First-principles data

1. Sm2MgSi2 (space group P4/mbm, no. 127): DFT (r2SCAN) ρ 5.50 g/cm³, ΔE vs. competing phases -74 meV/atom, total density of states (TDOS) at EF 0.34 per eV per atom
2. Ca2ScAlO5 (space group Pnma, no. 62): DFT (r2SCAN) volume 12.7 Å³/atom
3. SrCr3O4 (space group Pm-3n, no. 223): DFT (r2SCAN) incompressibility 157 GPa
4. K2CuNbO3Te (space group P4/nmm, no. 129): DFT (r2SCAN) rigidity modulus 33 GPa, Young's modulus E 83 GPa
5. PbLu5Y6O18 (space group Pm, no. 6): DFT (r2SCAN) rigidity modulus 61 GPa, Young's modulus E 160 GPa
6. TiV2Tc3 (space group Cmmm): DFT (r2SCAN) formation energy -0.49 eV atom⁻¹
7. Li2SnTe2 (space group Pnma, no. 62): r2SCAN+rVV10 volume 27.1 Å³/atom
8. RhTe (space group P63/mmc), (20-21) surface: DFT (r2SCAN) γ_surf 0.48 J/m2